B3LYP-D4/C-PCM with no outer waters gives the WF3(OH)3²⁻ ion in water solution (octahedral, triplet) a O-H bond length of the most positive H of 0.970 Å, a zero-point energy of 113.2 kJ/mol and a coordination number of W of 6. B3LYP-D4/C-PCM with no outer waters predicts that the aqueous species Ga(C5H7O2)2(H2O)2⁺ (octahedral, singlet, ligand bound by 4 carbonyl O; ligand, in any protonation state: acetylacetonate) has a O-H bond length of the most positive H of 0.973 Å, a zero-point energy of 720.7 kJ/mol and a coordination number of Ga of 6. B3LYP-D4/C-PCM with no outer waters gives the aqueous species GeF(H2O)2⁺ (trigonal pyramidal, singlet) a O-H bond length of the most positive H of 0.976 Å, a zero-point energy of 134.0 kJ/mol and a coordination number of Ge of 3. B3LYP-D4/C-PCM with no outer waters predicts that [Y(C2O4)(OH)(H2O)5] in water (dodecahedral, singlet, ligand bound by 2 carboxyl O; ligand, in any protonation state: oxalate) has a O-H bond length of the most positive H of 0.970 Å, a zero-point energy of 412.7 kJ/mol and a coordination number of Y of 8. B3LYP-D4/C-PCM with no outer waters predicts that MoO3(C6H5O3)(H2O)⁻ (aq) (distorted octahedral, singlet, ligand bound by 1 carbonyl O and 1 phenolic O; ligand, in any protonation state: maltolate) has a O-H bond length of the most positive H of 0.970 Å, a zero-point energy of 355.2 kJ/mol and a coordination number of Mo of 6. B3LYP-D4/C-PCM with no outer waters predicts that the aqueous species Fe(C4H5NO4)(H2O)3⁺ (distorted octahedral, sextet, ligand bound by 1 amine N and 2 carboxyl O; ligand, in any protonation state: iminodiacetate) has a O-H bond length of the most positive H of 0.973 Å, a zero-point energy of 461.0 kJ/mol and a coordination number of Fe of 6. B3LYP-D4/C-PCM with no outer waters predicts that aqueous [TiF(OH)4]²⁻ (trigonal bipyramidal, doublet) has a O-H bond length of the most positive H of 0.968 Å, a zero-point energy of 132.2 kJ/mol and a coordination number of Ti of 5. B3LYP-D4/C-PCM with no outer waters predicts that [Cd(C2H4NO2)2(H2O)2] in water (distorted octahedral, singlet, ligand bound by 2 amine N and 2 carboxyl O; ligand, in any protonation state: glycinate) has a O-H bond length of the most positive H of 0.971 Å, a zero-point energy of 487.7 kJ/mol and a coordination number of Cd of 6. B3LYP-D4/C-PCM with no outer waters gives [In(C2H3O2)3(H2O)3] in water (octahedral, singlet, ligand bound by 3 carboxyl O; ligand, in any protonation state: acetate) a O-H bond length of the most positive H of 0.972 Å, a zero-point energy of 595.1 kJ/mol and a coordination number of In of 6. B3LYP-D4/C-PCM with no outer waters gives the aqueous species FeI(H2O)5⁺ (octahedral, quintet) a O-H bond length of the most positive H of 0.972 Å, a zero-point energy of 320.2 kJ/mol and a coordination number of Fe of 6.